formula  theory  remark  result
a-La14Ta12.3Al8.8O64.9  r²SCAN+rVV10  a learned potential made the glass  cv (harmonic, 500 K) 0.407 J/(g K); cv (harmonic, 600 K) 0.421 J/(g K)
a-Si–Y–O–N (29.3 at.% Si, 9.8 at.% Y, 36.6 at.% O and 24.4 at.% N)  r²SCAN+rVV10  a learned potential made the glass  cv (harmonic, 500 K) 0.767 J/(g K); cv (harmonic, 600 K) 0.814 J/(g K)
amorphous Ta57Hf29Al14 oxide  r²SCAN+rVV10  a learned potential made the glass  cv (harmonic, 500 K) 0.361 J/(g K); cv (harmonic, 600 K) 0.375 J/(g K)
amorphous Ge22Sb5Te49Se24  r²SCAN+rVV10  a learned potential made the glass  cv (harmonic, 500 K) 0.238 J/(g K); cv (harmonic, 600 K) 0.239 J/(g K)
a-Sn17.4Ga16.7Zn3O62.9  r²SCAN+rVV10  a learned potential made the glass  cv (harmonic, 100 K) 0.174 J/(g K); cv (harmonic, 150 K) 0.262 J/(g K); cv (harmonic, 200 K) 0.331 J/(g K); cv (harmonic, 250 K) 0.383 J/(g K); cv (harmonic, 300 K) 0.422 J/(g K); cv (harmonic, 400 K) 0.471 J/(g K)
a-Pb19.7Ga17.1Te6O57.3  r²SCAN+rVV10  a learned potential made the glass  cv (harmonic, 500 K) 0.328 J/(g K); cv (harmonic, 600 K) 0.337 J/(g K)
amorphous Ta50Ti35Pb15 oxide  r²SCAN+rVV10  a learned potential made the glass  cv (harmonic, 100 K) 0.146 J/(g K); cv (harmonic, 150 K) 0.213 J/(g K); cv (harmonic, 200 K) 0.266 J/(g K); cv (harmonic, 250 K) 0.305 J/(g K); cv (harmonic, 300 K) 0.335 J/(g K); cv (harmonic, 400 K) 0.374 J/(g K)
a-Ge2As5Te3  r²SCAN+rVV10  a learned potential made the glass  cv (harmonic, 100 K) 0.197 J/(g K); cv (harmonic, 150 K) 0.233 J/(g K); cv (harmonic, 200 K) 0.250 J/(g K); cv (harmonic, 250 K) 0.259 J/(g K); cv (harmonic, 300 K) 0.264 J/(g K); cv (harmonic, 400 K) 0.269 J/(g K)
a-Hf–La–Zr–O–N (23.6 at.% Hf, 9.5 at.% La, 5 at.% Zr, 42.7 at.% O and 19.2 at.% N)  r²SCAN+rVV10  a learned potential made the glass  cv (harmonic, 100 K) 0.128 J/(g K); cv (harmonic, 150 K) 0.184 J/(g K); cv (harmonic, 200 K) 0.227 J/(g K); cv (harmonic, 250 K) 0.258 J/(g K); cv (harmonic, 300 K) 0.280 J/(g K); cv (harmonic, 400 K) 0.309 J/(g K)
amorphous Si53Al47 oxynitride with 37% N  r²SCAN+rVV10  a learned potential made the glass  cv (harmonic, 500 K) 0.985 J/(g K); cv (harmonic, 600 K) 1.05 J/(g K)
a-InGeTe (atomic ratio In:Ge:Te = 20:24:56)  r²SCAN+rVV10  a learned potential made the glass  cv (harmonic, 100 K) 0.181 J/(g K); cv (harmonic, 150 K) 0.202 J/(g K); cv (harmonic, 200 K) 0.210 J/(g K); cv (harmonic, 250 K) 0.215 J/(g K); cv (harmonic, 300 K) 0.217 J/(g K); cv (harmonic, 400 K) 0.220 J/(g K)
a-BN:H (37 at.% B, 32 at.% N and 31 at.% H, 2.405 g/cc)  r²SCAN+rVV10  a learned potential made the glass; the glass is under strong stress  cv (harmonic, 100 K) 0.151 J/(g K); cv (harmonic, 150 K) 0.332 J/(g K); cv (harmonic, 200 K) 0.536 J/(g K); cv (harmonic, 250 K) 0.747 J/(g K); cv (harmonic, 300 K) 0.952 J/(g K); cv (harmonic, 400 K) 1.31 J/(g K)
a-Ti24.3Bi10.9O64.9  r²SCAN+rVV10  a learned potential made the glass  cv (harmonic, 500 K) 0.500 J/(g K); cv (harmonic, 600 K) 0.517 J/(g K)
a-Si21Mg15.6B2.3O61.1  r²SCAN+rVV10  a learned potential made the glass  cv (harmonic, 500 K) 1.02 J/(g K); cv (harmonic, 600 K) 1.08 J/(g K)
a-GeTeSe (atomic ratio Ge:Te:Se = 47:25:28)  r²SCAN+rVV10  a learned potential made the glass  cv (harmonic, 500 K) 0.279 J/(g K); cv (harmonic, 600 K) 0.280 J/(g K)
a-Ta15.4Ti8.7La8O67.9  r²SCAN+rVV10  a learned potential made the glass  cv (harmonic, 100 K) 0.152 J/(g K); cv (harmonic, 150 K) 0.222 J/(g K); cv (harmonic, 200 K) 0.277 J/(g K); cv (harmonic, 250 K) 0.317 J/(g K); cv (harmonic, 300 K) 0.347 J/(g K); cv (harmonic, 400 K) 0.387 J/(g K)